Calculated properties

In$_{2}$GaAs$_{3}$ in Cmc2$_{1}$ by r²SCAN+rVV10 => density 5.56 g/cc, energy above the convex hull of competing phases 14 meV/atom, cohesive energy 3.28 eV atom⁻¹
MgZnTe$_{2}$ in Pna2$_{1}$ by DFT (r2SCAN) => density 4.59 g/cc, energy above the convex hull of competing phases 16 meV/atom, cohesive energy 2.73 eV atom⁻¹
Ti$_{5}$Os$_{8}$Sn$_{3}$ in Pm-3m by r²SCAN+rVV10 => density 14.45 g/cc, energy above the convex hull of competing phases 42 meV/atom, cohesive energy 6.94 eV atom⁻¹
MgAs4 in P41212 by r²SCAN+rVV10 => density 4.65 g/cc, energy above the convex hull of competing phases -43 meV/atom, cohesive energy 3.11 eV atom⁻¹ [experiment: density 4.62 g/cm³]